Calculated properties

Task: estimate the rev-vdW-DF2//r²SCAN+rVV10 result for the reaction GeH2(g) + Cl* → GeH2Cl* (insertion in a surface bond) at a surface Si atom on Si(110) surface with Cl termination (1.25 nm² supercell) (remark: not checked against measurements; includes the strain of a crowded layer).
Answer: energy barrier measured from the adsorbed state 0.48 eV, TS energy vs. separated reactants 0.04 eV, barrier for the reverse reaction 0.17 eV and overall energy barrier (largest rise from any state to a later one) 0.48 eV

Q: What does r²SCAN+rVV10 give for the reaction O-H* + SiHCl3 → O-SiHCl2* + HCl on amorphous SiO2 with 4.1 OH per 100 Å² of surface (surface cell area 1.45 nm²) (remark: this method missed its lab check on barriers; one patch of a glass that a learned potential made; the adsorbed and transition states count from slightly different forms of the surface; the reference surface relaxed to a lower form; the slab has a lower form)?
A: The reaction barrier from the adsorbed state is 0.78 eV.